DFT results

r2SCAN+rVV10 predicts that Te$_3$Se (No. 229) has a ħω_p (intraband, unscreened) of 10.43 eV, a first (lowest) plasmon energy of 5.72 eV, a plasmonic quality factor −ε$_1$/ε$_2$ at 633 nm of 9.6, an absorptance averaged over the solar spectrum in the opaque limit of 3 %, a T$_{lum}$ (film thickness 10 nm) of 27 % and an average interband ε₂ between 800 and 2500 nm of 27.

DFT-r2SCAN gives SrMgZnSn$_2$ (No. 129) a ħω_p (intraband, unscreened) of 4.34 eV, a lowest bare plasma energy over all polarisations of 1.19 eV, a first (lowest) plasmon energy of 11.95 eV, an absorptance averaged over the solar spectrum in the opaque limit of 46 %, a T$_{lum}$ (film thickness 10 nm) of 18 % and a hyperbolic window width of 0.71 eV.

DFT-r2SCAN gives Mg$_3$Al$_5$ (No. 194) a ħω_p (intraband, unscreened) of 5.11 eV, a first (lowest) plasmon energy of 13.65 eV, a plasmonic quality factor −ε$_1$/ε$_2$ at 633 nm of 1.5, an absorptance averaged over the solar spectrum in the opaque limit of 16 %, a T$_{lum}$ (film thickness 10 nm) of 12 % and a hyperbolic window width of 0.00 eV.

DFT-r2SCAN predicts that Ta2GeB (P63/mmc) has a ħω_p (intraband, unscreened) of 4.84 eV, a lowest bare plasma energy over all polarisations of 3.79 eV, a first (lowest) plasmon energy of 20.38 eV, an absorptance averaged over the solar spectrum in the opaque limit of 48 %, a T$_{lum}$ (film thickness 10 nm) of 27 % and a hyperbolic window width of 0.00 eV.

DFT-r2SCAN gives RhPt$_3$Ga$_2$ (No. 26) a ħω_p (intraband, unscreened) of 3.31 eV, a lowest bare plasma energy over all polarisations of 2.81 eV, a first (lowest) plasmon energy of 21.06 eV, a plasmonic quality factor −ε$_1$/ε$_2$ at 633 nm of 0.19, an absorptance averaged over the solar spectrum in the opaque limit of 39 % and a T$_{lum}$ (film thickness 10 nm) of 22 %.

DFT-r2SCAN gives TaW$_3$ (No. 123) a ħω_p (intraband, unscreened) of 6.74 eV, a lowest bare plasma energy over all polarisations of 6.69 eV, a plasmonic quality factor −ε$_1$/ε$_2$ at 633 nm of 0.15, an absorptance averaged over the solar spectrum in the opaque limit of 37 %, a T$_{lum}$ (film thickness 10 nm) of 21 % and a hyperbolic window width of 0.00 eV.

DFT-r2SCAN predicts that Mg$_3$Ru$_5$P$_4$ (No. 6) has a ħω_p (intraband, unscreened) of 2.32 eV, a lowest bare plasma energy over all polarisations of 1.87 eV, a first (lowest) plasmon energy of 21.46 eV, an absorptance averaged over the solar spectrum in the opaque limit of 48 %, a T$_{lum}$ (film thickness 10 nm) of 23 % and a hyperbolic window width of 0.00 eV.

DFT-r2SCAN predicts that Ta3AsS3 (P63/m) has a ħω_p (intraband, unscreened) of 2.24 eV, a lowest bare plasma energy over all polarisations of 1.36 eV, a first (lowest) plasmon energy of 21.14 eV, an absorptance averaged over the solar spectrum in the opaque limit of 59 %, a T$_{lum}$ (film thickness 10 nm) of 34 % and a hyperbolic window width of 0.00 eV.

DFT-r2SCAN predicts that V$_3$RhIr$_2$ (No. 123) has a ħω_p (intraband, unscreened) of 6.04 eV, a lowest bare plasma energy over all polarisations of 5.23 eV, a first (lowest) plasmon energy of 12.15 eV, an absorptance averaged over the solar spectrum in the opaque limit of 36 %, a T$_{lum}$ (film thickness 10 nm) of 10 % and a hyperbolic window width of 0.00 eV.

DFT-r2SCAN gives Sc$_3$Ni$_2$Cu (No. 123) a ħω_p (intraband, unscreened) of 5.84 eV, a lowest bare plasma energy over all polarisations of 5.00 eV, a first (lowest) plasmon energy of 13.80 eV, a plasmonic quality factor −ε$_1$/ε$_2$ at 633 nm of 0.16, an absorptance averaged over the solar spectrum in the opaque limit of 40 % and a T$_{lum}$ (film thickness 10 nm) of 50 %.

DFT-r2SCAN predicts that TiFe2Zn (P4/mmm) has a ħω_p (intraband, unscreened) of 4.55 eV, a lowest bare plasma energy over all polarisations of 4.02 eV, a first (lowest) plasmon energy of 15.50 eV, an absorptance averaged over the solar spectrum in the opaque limit of 40 %, a T$_{lum}$ (film thickness 10 nm) of 19 % and a hyperbolic window width of 0.00 eV.

DFT-r2SCAN gives ZrAg4 (I4/m) a ħω_p (intraband, unscreened) of 3.33 eV, a lowest bare plasma energy over all polarisations of 2.83 eV, a first (lowest) plasmon energy of 9.74 eV, a plasmonic quality factor −ε$_1$/ε$_2$ at 633 nm of 0.24, an absorptance averaged over the solar spectrum in the opaque limit of 43 % and a T$_{lum}$ (film thickness 10 nm) of 27 %.